DFT-r2SCAN run on gallium(III) nitride (GaN) (P6₃mc), substitutional Cr on the Ga site at a mixed-type threading dislocation with b = a + c, Burgers vector 1/3⟨11-23⟩, line along [0001], glide plane (1-100), lowest core structure found, one defect per 10.4 Å of line finished: distance between chromium and its closest atom in the bulk, charge +1 = 1.88 Å, q_Löwdin(Cr), bulk, defect charge +1 = 1.35 e, Hirshfeld moment on the Cr atom in the bulk crystal (q = +1) = 1.85 μB
ωB97M-V//ωB97X-D3(BJ) run on the gas-phase dissociative electron attachment e⁻ + CH2SH → CH2 + SH⁻, parent molecule: sulfanylmethyl radical (remark: not checked against measurements) finished: 0 K thermochemical limit for the reaction = 1.60 eV
PW6B95-D3(BJ)//ωB97X-D3(BJ) run on gas-phase reaction WCl5 + Si(OH)(NH2)3 → W(OSi(NH2)3)Cl4 + HCl, second reactant: a molecular model of a silanol on nitride; surface modeled: silicon nitride (remark: not checked against measurements; strong spin-orbit coupling is left out) finished: activation enthalpy at 298 K relative to the separated reactants on the doublet surface = -26.1 kJ mol⁻¹
optB88-vdW//rev-vdW-DF2 run on SiH2Cl2 adsorbed on Ni-terminated δ-Ni2Si(100) (axes b < a < c) (remark: the same calculation in rev-vdW-DF2 missed its lab check on binding energies) finished: adsorption Gibbs free energy ΔG_ads(T, p) at T = 200 °C and p = 10 Pa, harmonic approximation = -0.49 eV, adsorption Gibbs free energy ΔG_ads(T, p) at T = 300 °C and p = 10 Pa, harmonic approximation = -0.24 eV, adsorption Gibbs free energy ΔG_ads(T, p) at T = 400 °C and p = 10 Pa, harmonic approximation = 0.01 eV
PBEsol (partly with r²SCAN force constants) + T-matrix and Boltzmann transport run on aluminium nitride (AlN), substitutional phosphorus impurity at the aluminum site, charge +2, no free-carrier scattering, averaged over directions (remark: the same calculation in r2SCAN missed its lab check on dopants that give free carriers; the defect's scattering is probably a little low) finished: defect concentration for a 10% reduction in lattice thermal conductivity at 300 K = 2.8e+19 cm⁻³, defect concentration for a 50% reduction in lattice thermal conductivity at 300 K = 4.6e+20 cm⁻³
r²SCAN+rVV10 run on polar orthorhombic (Pca21) ZrO₂ with Gd on 6.25% of the cation sites and Ta on 6.25% of the cation sites, stress-free, one quasi-random Zr28Gd2Ta2O64 cell finished: effective CN of Gd = 6.8, mean bond length around Gd = 2.292 Å, effective CN of Zr = 6.7, mean bond length around Zr = 2.147 Å, effective CN of Ta = 6.5, mean bond length around Ta = 2.044 Å
LAK on r²SCAN geometries run on Ga₂O₃ (amorphous), O vacancy (charge +1; the missing O was bonded to 3 Ga; nearest metals Ga at 1.7 Å, Ga at 1.9 Å, Ga at 2.1 Å, Ga at 3.0 Å and Ga at 3.5 Å) (remark: not checked against measurements; a learned potential made the glass; this form is never the stable one in HSE06) finished: standard deviation of the complete electron paramagnetic resonance line shape from hyperfine coupling to indium, gallium and hydrogen nuclei = 70.1 mT, rms EPR linewidth ΔB_rms (whole pattern, In, Ga and H hyperfine structure, top-contributing nucleus left out) = 13.1 mT, spin-density participation ratio normalised to a cell of about 180 atoms = 0.042
r²SCAN + spin-orbit coupling + Boltzmann transport with a constant mean free path run on eta-AuSn4 (Ccce), r2SCAN structure, axes c < a < b (remark: the same calculation in r2SCAN missed its lab check) finished: normal Hall coefficient at 295 K (low field along a, negative for n-type conduction) = 0.821 ×10⁻¹⁰ m³/C, low-field ordinary Hall constant at 295 K for a field applied along the b direction (positive if hole-like) = -1.84 ×10⁻¹⁰ m³/C, weak-field ordinary Hall constant at 295 K for a c-axis field (positive if hole-like) = -1.63 ×10⁻¹⁰ m³/C, orientationally averaged weak-field ordinary Hall coefficient at 295 K = -0.883 ×10⁻¹⁰ m³/C
r²SCAN+rVV10 run on H-terminated Si₀.₅Ge₀.₅(100)-(2×1) surface with one H per dimer atom, etch step (*Ge)SiH3 + H(g) → *Ge• + SiH4(g) (H• breaking the last Si-Ge back bond, from the Si side; once the site has reacted with 2 H2), at a site where one Si atom starts bonded to H at 1.48, H at 1.48, H at 1.49, Ge at 2.39 Å, 1.22 nm² cell (remark: not checked against measurements; its electronic state is in doubt; one random arrangement of the alloy) finished: final-state energy before desorption, relative to the separated reactants = -1.80 eV, desorption energy of the product molecule = 0.24 eV
ωB97M-V//ωB97X-D3(BJ) run on gas-phase electron-impact dissociative ionization C(OH) + e⁻ → C⁺ + OH + 2e⁻ (remark: not checked against measurements) finished: 0 K thermochemical limit for the reaction = 16.89 eV
PBEsol on r²SCAN+rVV10 geometries run on free-standing (100)-oriented anatase TiO₂ film (I41/amd, 8 cation layers thick), at +2% biaxial strain, bare (remark: not checked against measurements) finished: surface energy per unit area (mean of both faces, relative to the equally strained crystal) = 0.7 J/m2, magnitude of the vacuum potential step across the slab = 0.00 eV
DFT-r2SCAN run on monoclinic zirconium oxide (P2₁/c), substitutional tin impurity at the zirconium site, charge 0 finished: Bader charge of one O atom 2.0 Å from the defect center = -1.29 e, O Bader charge averaged over 4 atoms located 2.1 Å from the center of the defect = -1.32 e, Bader charge of one O atom 2.2 Å from the defect center = -1.35 e, Bader charge of one O atom 2.4 Å from the defect center = -1.34 e, Bader charge of one Zr atom 3.3 Å from the defect center = 2.66 e, Zr Bader charge averaged over 2 atoms located 3.4 Å from the center of the defect = 2.66 e
r²SCAN+rVV10//rev-vdW-DF2 run on the reaction cyclo[C(CH2CH3)CH(O)CHCHCHCH]* → PhEt* + O* on Ru(10-11), PhEt: ethylbenzene (remark: the same calculation in rev-vdW-DF2 missed its lab check) finished: activation energy (Ea) relative to the adsorbed reactant state = 0.59 eV
harmonic transition-state theory on optB88-vdW//rev-vdW-DF2 run on CH₃C(O)₂CHC(CH₃)O(ads) → CH₃C(CH)O(ads) + CH₃C(O)O(ads) on Rh(111) (remark: the same calculation in rev-vdW-DF2 missed its lab check on barriers) finished: base-10 logarithm of the forward reaction rate constant in s⁻¹ at 200 °C = 11.5, base-10 logarithm of the forward reaction rate constant in s⁻¹ at 300 °C = 11.8, base-10 logarithm of the forward reaction rate constant in s⁻¹ at 400 °C = 12.0, log10 of the site-normalized backward rate constant in s⁻¹ at unit coverages, 300 °C = -2.5
harmonic transition-state theory on optB88-vdW//rev-vdW-DF2 run on TaNCl₂(a) → TaCl₂(a) + N(a) step on an ε-TaN(10-11) slab terminated by N (remark: the same calculation in rev-vdW-DF2 missed its lab check on barriers; the saddle has no imaginary mode on a rigid slab) finished: base-10 logarithm of the forward reaction rate constant in s⁻¹ at 200 °C = -4.2, base-10 logarithm of the forward reaction rate constant in s⁻¹ at 300 °C = -1.2, base-10 logarithm of the forward reaction rate constant in s⁻¹ at 400 °C = 0.9, log10 of the site-normalized backward rate constant in s⁻¹ at unit coverages, 300 °C = 8.3
DFT-r2SCAN run on a-InGaZnO (In:Ga:Zn = 1:1:2), O atom (bonded to 2 In and 2 Zn; 3.93 Å from the defect) at interstitial H (charge +1; as a hydroxyl; nearest metals Ga at 2.4 Å, Zn at 2.5 Å, Ga at 3.2 Å, In at 3.3 Å and In at 3.6 Å) (remark: not checked against measurements; a learned potential made the glass; without the cell's charged background, about 0.2 eV higher per unit of positive charge; with the core hole its sign may differ) finished: initial-state oxygen 1s core-electron binding energy minus its mean value in the film without defects = 0.05 eV, defect-induced initial-state shift in the O 1s binding energy of the same atom = 0.02 eV
DFT-HSE06 run on elemental silicon (Si), carbon at a substitutional site paired with a carbon interstitial, charge -1, spin 1/2, about C2v symmetry, nucleus: C with 1 C at 1.44 Å and 2 Si at 1.89 Å, part of the defect and with the most spin finished: smallest-magnitude principal value of the ¹³C hyperfine tensor = 13.8 MHz, A(¹³C) principal value (second largest in magnitude) = 15.7 MHz, largest-magnitude principal value of the ¹³C hyperfine tensor = 178 MHz, part of the ¹³C hyperfine constant a_iso due to core-electron spin polarization = -64.5 MHz
DFT-r2SCAN run on 4H-SiC (P63mc), interstitial Fe, net spin 3 μB at charge +1 and 2 μB at charge 0, in a metastable form at charge 0 (remark: this method missed its lab check) finished: trap level Et − Ev (0/+1) = 1.47 eV, trap depth Ec − Et (0/+1) = 1.14 eV
B3LYP-D4/C-PCM run on first transition state in the aqueous cleavage of the Ge-F bond of Ge(OH)3-F by water, 3 further explicit waters, in pure water, associative path; at this point: Ge-O forms finished: d(Ge–F) for the bond to the leaving group = 1.769 Å, imaginary frequency (absolute value) = 91 1/cm, length of the forming Ge–O bond = 2.819 Å, angle between the forming bond and the leaving-group bond = 170 deg
ωB97M-V//ωB97X-D3(BJ) run on the gas-phase dissociative electron attachment e⁻ + AlMe2(iBu) → AlMe(iBu)⁻ + CH3 (remark: not checked against measurements) finished: 0 K thermochemical limit for the reaction = 2.61 eV
r²SCAN+rVV10 run on polar orthorhombic (Pca21) Hf₀.₅Zr₀.₅O₂ with Ce on 6.25% of the cation sites, (001) film at -2% biaxial strain, one quasi-random Hf15Zr15Ce2O64 cell, lowest unconstrained path found for polarization reversal in 32 formula units finished: cell volume per cation at the saddle point = 33.23 Å^3, computed bandgap (at the transition state) = 2.5 eV
a collision-limit estimate on r²SCAN-D4//PBE0-D3(BJ) run on gas-phase reaction Zn(EtCp)2 → Zn(EtCp) + EtCp (remark: not checked against measurements) finished: upper-bound log10 k(p→∞) at 200 °C, with k in s⁻¹ = -4.9, upper-bound log10 k(p→∞) at 300 °C, with k in s⁻¹ = -0.4, upper-bound log10 k(p→∞) at 400 °C, with k in s⁻¹ = 2.8
r²SCAN + Landauer transport run on Ru substituting for Al at the Σ3 (112)[1-10] symmetric tilt grain boundary in CsCl-type RuAl, 4.59 solute atoms per nm² (remark: this method missed its lab check on pure metals' clean boundaries; may not be converged) finished: ΔRA relative to the clean boundary = 2.17 fΩ m², resistance-area product = 2.82 fΩ m², mean electron reflectance = 79.4 %, Landauer conductance divided by cross-sectional area = 0.2814 ×10¹⁵ S/m²
r²SCAN + spin-orbit coupling + Boltzmann transport run on Al6 Re1 (Cmcm) (remark: the same calculation in r2SCAN missed its lab check) finished: ρa(373 K), phonon-limited = 103 μΩ cm, electron-phonon resistivity at 373 K along [010] = 55.0 μΩ cm, ρph along the c axis at 373 K = 59.2 μΩ cm, average electrical resistivity over crystal directions at 373 K, phonon scattering only = 67.0 μΩ cm
optB88-vdW//rev-vdW-DF2 run on the reaction SiH4* → SiH3* + H* on Si-terminated C54-TiSi2(111) precovered with 10.3 Cl per nm², 1.36 nm² cell (remark: the same calculation in rev-vdW-DF2 missed its lab check on clean surfaces' barriers; the surface itself rearranges; the layer rearranges into a lower form than its reference; the layer has a lower arrangement that the search missed; counts from the reactant's rearranged layer; the top may be too high, as its layer is in a higher form than the reactant's; may include a further rebuilding of the surface) finished: activation energy (Ea) relative to the adsorbed reactant state = 1.18 eV
harmonic transition-state theory on rev-vdW-DF2 run on cleavage of iodine from surface-bound SiHI₃, with SiHI₂ and I both staying adsorbed, on Mo₃Si(110) terminated by silicon (remark: this method missed its lab check on barriers; it probably has a faster way to split) finished: base-10 logarithm of the forward reaction rate constant in s⁻¹ at 200 °C = 8.6, base-10 logarithm of the forward reaction rate constant in s⁻¹ at 300 °C = 9.3, base-10 logarithm of the forward reaction rate constant in s⁻¹ at 400 °C = 9.7, log10 of the site-normalized backward rate constant in s⁻¹ at unit coverages, 300 °C = 5.1, common logarithm of the reaction probability per molecule striking the surface from the gas at 300 °C = 0.0
rev-vdW-DF2 run on AlH₂Br(ads) on Mo(110) (remark: this method missed its lab check on binding energies; some starts fell apart, so it may be short-lived) finished: adsorption Gibbs free energy ΔG_ads(T, p) at T = 200 °C and p = 10 Pa, harmonic approximation = -1.85 eV, adsorption Gibbs free energy ΔG_ads(T, p) at T = 300 °C and p = 10 Pa, harmonic approximation = -1.59 eV, adsorption Gibbs free energy ΔG_ads(T, p) at T = 400 °C and p = 10 Pa, harmonic approximation = -1.34 eV
LAK on r²SCAN geometries run on a-InGaZnO (In:Ga:Zn = 4:2:3), Ga atom (bonded to 4 O at 1.84 to 1.91 Å), defect-free, quenched sample 2 (remark: such values missed their lab check; a learned potential made the glass) finished: ⁷¹Ga NMR quadrupolar coupling parameter C_Q = 18.3 MHz
RPBE ΔSCF on r²SCAN+rVV10 geometries run on bare NiSi(010), in the setting Pnma, whose b is the shortest axis, surface Si atom (bonded to 4 Ni and Si, and to O of the adsorbate; 0.1 Å above the adsorbate-free surface's top heavy atom) beside reacted SOCl2 (split into OS (on Ni and Si) and 2 × Cl (on Si)), coverage 0.89 per nm² (remark: its lab check passed, but had no case like this; the thin slab distorts; the surface is metastable, as it has a lower form; other products may be lower) finished: binding energy Eb of the silicon 2p3/2 level with respect to the Fermi energy after calibration to one experimental line = 99.79 eV, ΔEB(Si 2p3/2) relative to the substrate line = 0.11 eV
r²SCAN with HSE06 band edges run on GaAl7N8 (Cm), Na on Ga's site, an ordered alloy (remark: a further charge may be stable) finished: q_max (stable charge states) = 0.00 e, minimum stable charge q_min = -2 e
harmonic transition-state theory on rev-vdW-DF2 run on CH₂CHCCH₂* → CH₂CHCCH* + H* on Ir(211) (remark: this method missed its lab check on barriers) finished: base-10 logarithm of the forward reaction rate constant in s⁻¹ at 200 °C = 8.9, base-10 logarithm of the forward reaction rate constant in s⁻¹ at 300 °C = 9.6, base-10 logarithm of the forward reaction rate constant in s⁻¹ at 400 °C = 10.1, log10 of the site-normalized backward rate constant in s⁻¹ at unit coverages, 300 °C = 4.2
r²SCAN+rVV10 run on NiCl₂ (10-14) surface, reaction Ni* + 2 Cl* + NMe3(g) → Ni vacancy + NiCl2(NMe3)(g) at a top Ni atom (originally bonded to 5 Cl), 1.44 nm² cell (remark: not checked against measurements) finished: overall reaction energy per removed atom = 1.94 eV